| crystal | system | functional | remark | result |
|---|---|---|---|---|
| F out-diffusion at the Rh(111) surface | the most weakly bound atom of an adsorbed layer of 5.3 F atoms/nm² (3 per cell), with the others left on the surface, from its most stable site 2.15 to 4.3 Å deep to that on the surface | RPBE on rescaled rev-vdW-DF2 geometries | not checked against measurements; a host atom moved far off its site; metastable, as a structure with a displaced host atom lies lower; a lower route may have been missed | overall barrier (without zero-point energy) 0.87 eV |
| near-surface H diffusion into the Al-terminated NiAl(100) slab | hydrogen coverage 1.5 nm⁻², from the most favorable site on the surface to the most favorable one at most 2.15 Å beneath it | RPBE on rescaled rev-vdW-DF2 geometries | not checked against measurements | overall barrier (without zero-point energy) 1.44 eV |
| outward N migration at ferromagnetic Ni(111) | N coverage 2.1 nm⁻², lowest-energy subsurface site (depth ≤ 2.15 Å) → lowest-energy adsorption site | BEEF-vdW on rescaled rev-vdW-DF2 geometries | the same calculation in rev-vdW-DF2 missed its lab check | overall barrier (without zero-point energy) 0.46 eV |
| HfO2(-111) (monoclinic, fluorinated surface, 18.3 F/nm²) | ligand transfer F* + In(CH3)3 → CH3* + InF(CH3)2, which hands CH3 to a top Hf atom (originally bonded to 5 F and 3 O), 1.31 nm² slab cell | RPBE//r²SCAN+rVV10 | r2SCAN+rVV10 missed its lab check on barriers; a barrierless path may exist; a lower path may exist; a more strongly bound state lies off this path; the starting site has a lower form; the surface is metastable, as it has a lower form | overall barrier (largest rise from any state to a later one, desorption included) 1.66 eV |
| β-Ga2O3(010) slab with a fluorinated surface holding 11.6 F per nm² | ligand transfer F* + TiBr4 → Br* + TiFBr3, which hands Br to a top Ga atom (originally bonded to 3 F and 2 O), 1.37 nm² slab cell | RPBE//r²SCAN+rVV10 | r2SCAN+rVV10 missed its lab check on barriers; a higher saddle may lie on the way; a more strongly bound state lies off this path; the surface is metastable, as it has a lower form | overall barrier (largest rise from any state to a later one, desorption included) 0.28 eV |
| migration of the H atom deeper into Mo at its (111) surface | θ_H = 9.7 nm⁻² (5 atoms/cell), least-bound atom, IS: lowest subsurface minimum at depth ≤ 2.15 Å, FS: lowest minimum at depth 2.15–4.3 Å, rest of the adlayer still adsorbed | r²SCAN+rVV10 on rescaled rev-vdW-DF2 geometries | not checked against measurements | overall barrier (without zero-point energy) 0.18 eV |
| TMS-functionalized amorphous SiO2 with 2.1 O-TMS groups/nm² and 2.1 OH groups/nm² | etch step (*O)3Si(OH) + HF(g) + H2O(g) → (*O)2SiF(OH) + *OH + H2O(g) (HF breaking the Si-O back bond, with H2O as the proton's relay), four-coordinate Si site, Si-O = 1.60/1.61/1.62/1.65 Å in the initial state, 1.61 Å bond dissociates, 1.45 nm² periodic cell | HSE06-D3(BJ)//r²SCAN+rVV10 with a ωB97M-V cluster correction | r2SCAN+rVV10 missed its lab check on barriers; a better way to the gas may need less; a higher saddle may lie on the way; a lower path may exist; one patch of a glass that a learned potential made; one site of one small amorphous model | overall barrier (largest rise from any state to a later one, desorption included) 1.86 eV |
| (2×1)-reconstructed Ge(100) surface with each dimer atom capped by a single H | etch step (*Ge)2(*GeH)Ge• + FNO(g) → (*Ge)2(*GeH)GeF + NO(g) (the dangling bond taking F from FNO), A_cell = 1.28 nm² | rev-vdW-DF2//r²SCAN+rVV10 | r2SCAN+rVV10 missed its lab check on barriers; no saddle was found; semilocal DFT tends to lower or remove radicals' barriers; the barrier from the intact adsorbed state is unknown | overall barrier (largest rise from any state to a later one, desorption included) 0.27 eV |
| β-Si3N4(0001) with 6.0 NH2 and 6.0 NH per nm² | reaction N-H* + Zr(OMe)4 → N-Zr(OMe)3* + MeOH (first ligand exchange), 1.50 nm² cell | rev-vdW-DF2//r²SCAN+rVV10 | r2SCAN+rVV10 missed its lab check on barriers; the path ends above the lowest product, and the step's own rise may be far lower | overall barrier (largest rise from any state to a later one, desorption included) 1.30 eV |
| ZnF2 surface with (110) orientation | ligand transfer F* + HCOOH → HCOO* + HF, which hands HCOO to a top Zn atom (originally bonded to 5 F), 1.65 nm² slab cell | r²SCAN+rVV10 | this method missed its lab check on barriers; the product has a lower form | overall barrier (largest rise from any state to a later one, desorption included) 1.25 eV |
| outward diffusion of N at the Ni/Si-terminated NiSi(010) surface | axes b < a < c, the most weakly bound atom of an adsorbed layer of 5.2 N atoms/nm² (3 per cell), with the others left on the surface, from its most stable site up to 2.15 Å deep to that on the surface | rev-vdW-DF2 | not checked against measurements | overall barrier (without zero-point energy) 0.19 eV; zero-point correction to the barrier -0.04 eV; rate prefactor (300 °C) 9.3e+12 s⁻¹ |
| GaF3(01-12), fivefold site | ligand transfer F* + TiCl4 → Cl* + TiFCl3, which hands Cl to a top Ga atom (originally bonded to 5 F), 2.01 nm² slab cell | HSE06-D3(BJ)//r²SCAN+rVV10 | r2SCAN+rVV10 missed its lab check on barriers; a more strongly bound state lies off this path; no saddle was found; the ligand ends on another atom | overall barrier (largest rise from any state to a later one, desorption included) 0.99 eV |
| ScF3(100) at its fivefold site | ligand transfer F* + HCl → Cl* + HF, which hands Cl to a top Sc atom (originally bonded to 5 F), 1.62 nm² cell | ωB97M-V//r²SCAN+rVV10 | r2SCAN+rVV10 missed its lab check on barriers; a barrierless path may exist; a higher saddle may lie on the way; a lower path may exist; a more strongly bound state lies off this path; the saddle covers only a later part of the step; the saddle may be that of another motion | overall barrier (largest rise from any state to a later one, desorption included) 0.88 eV |
| S diffusion into the Al/Co-terminated CoAl(110) surface | 1.5 S per nm², inward diffusion, most stable site on the surface to most stable site at 2.15–4.3 Å depth | r²SCAN+rVV10 on rescaled rev-vdW-DF2 geometries | not checked against measurements; the slab may have a lower magnetic state; the saddle leads to a state with a displaced host atom | overall barrier (without zero-point energy) 8.75 eV |
| near-surface F diffusion into the Si-terminated TaSi2(10-12) slab | adsorbed fluorine at 4.9 atoms per nm² (5 per cell), only the most loosely bound atom leaving the adlayer, from its most favorable surface site to its most favorable site at most 2.15 Å below the surface | RPBE on rescaled rev-vdW-DF2 geometries | not checked against measurements | overall barrier (without zero-point energy) 3.91 eV |
| (-111) surface of β-ZrF4 | ligand transfer F* + Al(C2H5)3 → C2H5* + AlF(C2H5)2, which hands C2H5 to a top Zr atom (originally bonded to 6 F), 1.80 nm² slab cell | RPBE//r²SCAN+rVV10 | r2SCAN+rVV10 missed its lab check on barriers; a higher saddle may lie on the way; a lower path may exist; a more strongly bound state lies off this path | overall barrier (largest rise from any state to a later one, desorption included) 0.75 eV |
| fluorinated α-Al2O3(0001), with 10.2 F per nm² | ligand transfer F* + Zn(CH3)2 → CH3* + ZnF(CH3), which hands CH3 to a top Al atom (originally bonded to 2 O and 2 F), 1.37 nm² cell | ωB97M-V//r²SCAN+rVV10 | r2SCAN+rVV10 missed its lab check on barriers; a more strongly bound state lies off this path; the starting site has a lower form | overall barrier (largest rise from any state to a later one, desorption included) 1.17 eV |
| ZrO2(-111) (monoclinic, fluorinated surface, 18.0 F/nm²) | ligand transfer F* + CCl4 → Cl* + CFCl3, which hands Cl to a top Zr atom (originally bonded to 5 F and 3 O), 1.33 nm² slab cell | RPBE//r²SCAN+rVV10 | r2SCAN+rVV10 missed its lab check on barriers; other bonds change too; the product has a lower form; the saddle may be that of another motion; the starting site has a lower form; the surface is metastable, as it has a lower form | overall barrier (largest rise from any state to a later one, desorption included) 1.63 eV |
| fluorinated wurtzite ZnO(10-10), with 11.9 F per nm² | etch step *ZnF + *O + HF(g) + H2O(g) → *ZnF-F + *O-H + H2O(g), where F is shared with Zn and Zn (HF splitting its H-F bond over ZnF and O, with H2O as the proton's relay), at a site with one Zn that starts bonded to O at 1.88, O at 1.93, O at 1.99 and F at 2.05 Å, 1.34 nm² cell | RPBE//r²SCAN+rVV10 | not checked against measurements; no saddle was found; the barrier from the intact adsorbed state is unknown; the surface is metastable, as it has a lower form | overall barrier (largest rise from any state to a later one, desorption included) 0.45 eV |
| hydroxylated hexagonal La2O3(0001) (10.0 OH nm⁻²) | reaction O-La(iPrCp)2* + H2O → O-La(iPrCp)(OH)* + iPrCpH (co-reactant's ligand exchange; following O-H* + La(iPrCp)3 → O-La(iPrCp)2* + iPrCpH; the grafted La is bonded to one O and two OH of the surface), in-plane supercell area 1.20 nm² | rev-vdW-DF2//r²SCAN+rVV10 | r2SCAN+rVV10 missed its lab check on barriers; the barrier may be largely the molecule's release from another site; the path ends above the lowest product, and the step's own rise may be far lower | overall barrier (largest rise from any state to a later one, desorption included) 1.46 eV |
| inward diffusion of Cl at the Al-terminated Al3Ti(110) surface | 1.4 Cl atoms/nm², from its most stable site on the surface to that 2.15 to 5 Å deep | rev-vdW-DF2 | not checked against measurements; the saddle leads to a state with a displaced host atom | overall barrier (without zero-point energy) 5.38 eV; zero-point correction to the barrier 0.01 eV; rate prefactor (300 °C) 5e+11 s⁻¹ |
| bare SnO2 rutile (110) | etch step *OH + *OH → *O + H2O(g) (H2O forming from OH and a neighbouring OH; once the site has reacted with 2 HF), A_cell = 1.29 nm² | rev-vdW-DF2//r²SCAN+rVV10 | not checked against measurements; a better way to the gas may need less; sensitive to the slab's thickness; the initial surface may have a lower form | overall barrier (largest rise from any state to a later one, desorption included) 3.30 eV |
| outward diffusive transport of N at the mixed Si–Ti termination of Ti5Si3(0001) | 2.1 N atoms/nm², from the lowest-energy site at a depth of 2.15–4.3 Å to the lowest-energy site within 2.15 Å below the surface | RPBE on rescaled rev-vdW-DF2 geometries | not checked against measurements | overall barrier (without zero-point energy) 3.07 eV |
| HfF4 surface with (-111) orientation | ligand transfer F* + SiCl2(CH3)2 → Cl* + SiFCl(CH3)2, which hands Cl to a top Hf atom (originally bonded to 6 F), 1.78 nm² slab cell | rev-vdW-DF2//r²SCAN+rVV10 | r2SCAN+rVV10 missed its lab check on barriers; a more strongly bound state lies off this path | overall barrier (largest rise from any state to a later one, desorption included) 0.51 eV |